CoTlF$_6$ (space group R$\bar{3}$, no. 148), Zn substitutional on Co, 1 in 4 by r²SCAN (remark: doubtful: the cells may differ in a second way, such as a distortion that only some of them made, so their differences needn't come from the stated change) -> density of states within about 0.4 eV of the Fermi level 0.150 states/eV per atom, spin polarisation near the Fermi level -78.43 %
HfCu8In3 (space group Cm), Zn substituting for In (next to 12 Cu, 3 Hf and 1 In), 1 in 9 by r²SCAN -> density of states within about 0.4 eV of the Fermi level 0.231 states/eV per atom
VTi$_2$HfN$_4$ (space group P4mm, no. 99), neutral antisite vanadium on the Hf sublattice, 32-atom cell by HSE06 -> density of states within about 0.4 eV of the Fermi level 0.261 states/eV per atom, spin polarisation near the Fermi level -20.96 %, net spin moment of the cell 6.59 μB, largest spin moment on one atom 1.844 μB
La2Pt4NiGa3 (space group C222) by OFR2 -> density of states within about 0.4 eV of the Fermi level 0.657 states/eV per atom
ordered Y$_3$Au$_2$Al$_{0.5}$Ga$_{0.5}$ (space group I4/mmm, no. 139) by HSE06 -> density of states within about 0.4 eV of the Fermi level 0.431 states/eV per atom, shear modulus (Hill average) 38.24 GPa, Young's modulus (Hill average) 98.76 GPa, highest zone-centre vibration of the computed cell 257.3 cm⁻¹, energy of mixing from Y3Au2Al and Y3Au2Ga in the P4/mmm structure 2.490 meV/atom, Poisson's ratio (Hill average) 0.291
SnSi$_5$ (space group Cmc2$_1$, no. 36) by GGA-PBEsol -> density of states within about 0.4 eV of the Fermi level 0.078 states/eV per atom
CoFeMnV (space group F$\bar{4}$3m, no. 216), neutral antisite Co on the vanadium sublattice, 32-atom cell by r²SCAN (remark: doubtful) -> density of states within about 0.4 eV of the Fermi level 0.340 states/eV per atom, spin polarisation near the Fermi level 37.25 %, net spin moment of the cell 43.91 μB, largest spin moment on one atom 3.199 μB
plutonium disilicide (space group P6/mmm, no. 191) by LDA (remark: not the ground state) -> density of states within about 0.4 eV of the Fermi level 1.978 states/eV per atom, spin polarisation near the Fermi level 67.41 %, largest spin moment on one atom 4.670 μB